First-principles data

Mo diffusion along the coincidence interface of Ru(0001) with Si-terminated 3C-SiC(111) (matched at 4:3 surface cells, rotated by 30°, SiC strained by 1.4% and 1.4%) was studied in RPBE (remark: the same calculation in r2SCAN missed its lab check; an idealized interface), where its Em of the substitutional Mo–Ru vacancy pair along [2-1-10] equals 2.24 eV and its Em of the substitutional Mo–Ru vacancy pair along [01-10] equals 2.24 eV.

Mo diffusing along the (11-24)[1-100] STGB of hcp Ru was studied in r2SCAN (remark: this method missed its lab check), where its Em of the substitutional Mo–Ru vacancy pair along [1-100] equals 1.96 eV, its Em of the substitutional Mo–Ru vacancy pair along [22-4-3] equals 1.86 eV, its activation energy for migration of the Mo interstitial or interstitialcy along [1-100] equals 2.03 eV and its activation energy for migration of the Mo interstitial or interstitialcy along [22-4-3] equals 1.64 eV.

Within RPBE, Mo diffusion along the coincidence interface of Ru(0001) with Ti-terminated TiN(111) (matched at 16:13 surface cells, rotated by 13.9°, TiN strained by 0.3% and 0.3%) (remark: the same calculation in r2SCAN missed its lab check; an idealized interface) is found to have an Em of the substitutional Mo–Ru vacancy pair along [2-1-10] of 2.38 eV and an Em of the substitutional Mo–Ru vacancy pair along [01-10] of 2.38 eV.